{"compound": "gaseous GeMeBr2", "system": "name: dibromo(methyl)germanium", "method": "r²SCAN-D4//ωB97X-D3(BJ)", "remark": "not checked against measurements", "VIE [eV]": 8.47, "adiabatic IP [eV]": 7.55, "vertical EA [eV]": 2.00, "EA (adiabatic) [eV]": 2.85, "negative-ion vertical detachment energy [eV]": 3.35}
{"compound": "gaseous IrI(CO)3", "system": "name: tricarbonyliodoiridium", "method": "B2GP-PLYP-D3(BJ)//ωB97X-D3(BJ)", "remark": "not checked against measurements", "VIE [eV]": 8.68, "adiabatic IP [eV]": 8.77, "EA (adiabatic) [eV]": 1.80}
{"compound": "gaseous GeCl3(OAc)", "system": "name: (acetato)trichlorogermane", "method": "ωB97M-V//ωB97X-D3(BJ)", "remark": "not checked against measurements", "VIE [eV]": 10.83, "adiabatic IP [eV]": 10.09, "vertical EA [eV]": 0.21, "EA (adiabatic) [eV]": 1.85, "negative-ion vertical detachment energy [eV]": 3.63}
{"compound": "gaseous ZrCpMe3", "system": "name: (cyclopentadienyl)trimethylzirconium", "method": "ωB97M-V//ωB97X-D3(BJ)", "remark": "not checked against measurements", "VIE [eV]": 9.00, "adiabatic IP [eV]": 8.21, "EA (adiabatic) [eV]": 0.09, "negative-ion vertical detachment energy [eV]": 0.62}
{"compound": "gaseous FeCl3", "system": "name: iron trichloride", "method": "PBE0-D3(BJ)//ωB97X-D3(BJ)", "remark": "not checked against measurements", "VIE [eV]": 11.15, "vertical EA [eV]": 3.75, "EA (adiabatic) [eV]": 3.97, "negative-ion vertical detachment energy [eV]": 4.24}
{"compound": "gaseous ZnMe(OSiMe3)", "system": "name: methyl(trimethylsiloxo)zinc", "method": "ωB97M-V//ωB97X-D3(BJ)", "remark": "not checked against measurements", "VIE [eV]": 9.58, "adiabatic IP [eV]": 8.75}
{"compound": "gaseous La(OMe)", "system": "name: methoxolanthanum", "method": "B2GP-PLYP-D3(BJ)//ωB97X-D3(BJ)", "remark": "not checked against measurements; not a one-electron transition, so may not be a spectrum's first strong band", "VIE [eV]": 5.40}
{"compound": "gaseous In(allyl)3", "system": "name: tris(allyl)indium", "method": "PBE0-D3(BJ)//ωB97X-D3(BJ)", "remark": "not checked against measurements", "VIE [eV]": 7.49, "adiabatic IP [eV]": 6.89, "vertical EA [eV]": 0.23, "EA (adiabatic) [eV]": 1.06, "negative-ion vertical detachment energy [eV]": 1.54}
{"compound": "gaseous RhCp(CO)(py)", "system": "name: carbonyl(cyclopentadienyl)(pyridine)rhodium", "method": "ωB97M-V//ωB97X-D3(BJ)", "remark": "not checked against measurements", "VIE [eV]": 6.19, "adiabatic IP [eV]": 5.93, "vertical EA [eV]": 0.06, "EA (adiabatic) [eV]": 0.39, "negative-ion vertical detachment energy [eV]": 0.50}
{"compound": "gaseous FeCl(CO)4", "system": "name: tetracarbonylchloroiron", "method": "PBE0-D3(BJ)//ωB97X-D3(BJ)", "remark": "not checked against measurements", "VIE [eV]": 8.44}
{"compound": "gaseous Bi(OtBu)", "system": "name: (tert-butoxo)bismuth", "method": "PBE0-D3(BJ)//ωB97X-D3(BJ)", "remark": "not checked against measurements", "VIE [eV]": 7.35, "adiabatic IP [eV]": 7.31, "vertical EA [eV]": 1.03, "EA (adiabatic) [eV]": 1.23, "negative-ion vertical detachment energy [eV]": 1.24}
{"compound": "gaseous SnHI2", "system": "name: hydridodiiodotin", "method": "B2GP-PLYP-D3(BJ)//ωB97X-D3(BJ)", "remark": "not checked against measurements", "VIE [eV]": 8.17, "adiabatic IP [eV]": 7.55, "EA (adiabatic) [eV]": 3.32}
{"compound": "gaseous ZnMe(NHMe)", "system": "name: methyl(methylamido)zinc", "method": "B2GP-PLYP-D3(BJ)//ωB97X-D3(BJ)", "remark": "not checked against measurements", "VIE [eV]": 8.04, "adiabatic IP [eV]": 7.84}
{"compound": "gaseous WO(NMe2)", "system": "name: (dimethylamido)oxotungsten", "method": "PBE0-D3(BJ)//ωB97X-D3(BJ)", "remark": "not checked against measurements", "VIE [eV]": 7.67, "vertical EA [eV]": 0.92}
{"compound": "gaseous Pd(acac)", "system": "name: (acetylacetonato)palladium", "method": "B2GP-PLYP-D3(BJ)//ωB97X-D3(BJ)", "remark": "not checked against measurements", "VIE [eV]": 8.07, "adiabatic IP [eV]": 7.52, "vertical EA [eV]": 0.73, "EA (adiabatic) [eV]": 0.93, "negative-ion vertical detachment energy [eV]": 1.57}
{"compound": "gaseous SiH2(OEt)2", "system": "name: diethoxysilane", "method": "B2GP-PLYP-D3(BJ)//ωB97X-D3(BJ)", "remark": "not checked against measurements", "VIE [eV]": 10.59, "adiabatic IP [eV]": 9.76}
{"compound": "gaseous MnBr(CO)3", "system": "name: bromotricarbonylmanganese", "method": "ωB97M-V//ωB97X-D3(BJ)", "remark": "not checked against measurements; the double hybrid and the other functionals disagree", "VIE [eV]": 9.12}
{"compound": "gaseous LiCl", "system": "name: lithium chloride", "method": "CCSD(T)//ωB97X-D3(BJ)", "remark": "not checked against measurements", "VIE [eV]": 9.95, "adiabatic IP [eV]": 9.64, "vertical EA [eV]": 0.54, "negative-ion vertical detachment energy [eV]": 0.61}
{"compound": "gaseous TaCl2(NMe2)", "system": "name: dichloro(dimethylamido)tantalum", "method": "CCSD(T)//ωB97X-D3(BJ)", "remark": "not checked against measurements; a ground state's spin is unsure", "VIE [eV]": 6.54, "adiabatic IP [eV]": 6.48, "vertical EA [eV]": 0.53, "EA (adiabatic) [eV]": 0.95, "negative-ion vertical detachment energy [eV]": 1.16}
{"compound": "gaseous Zr(NH2)", "system": "name: amidozirconium", "method": "B2GP-PLYP-D3(BJ)//ωB97X-D3(BJ)", "remark": "not checked against measurements; a ground state's spin is unsure; spin-contaminated", "VIE [eV]": 6.02, "adiabatic IP [eV]": 6.01, "EA (adiabatic) [eV]": 0.40}
{"compound": "gaseous SiH2(NEt2)", "system": "name: (diethylamido)dihydridosilicon", "method": "r²SCAN-D4//ωB97X-D3(BJ)", "remark": "not checked against measurements", "VIE [eV]": 6.88, "adiabatic IP [eV]": 6.25, "vertical EA [eV]": 0.23, "EA (adiabatic) [eV]": 0.97, "negative-ion vertical detachment energy [eV]": 1.77}
{"compound": "gaseous H2", "system": "name: hydrogen", "method": "CCSD(T)//ωB97X-D3(BJ)", "VIE [eV]": 16.39, "adiabatic IP [eV]": 15.38}
{"compound": "gaseous Ta(OH)", "system": "name: hydroxotantalum", "method": "r²SCAN-D4//ωB97X-D3(BJ)", "remark": "not checked against measurements", "VIE [eV]": 6.59, "vertical EA [eV]": 0.53, "EA (adiabatic) [eV]": 0.69, "negative-ion vertical detachment energy [eV]": 0.61}
{"compound": "gaseous Et2O", "system": "name: diethyl ether", "method": "ωB97M-V//ωB97X-D3(BJ)", "VIE [eV]": 9.66, "adiabatic IP [eV]": 9.34}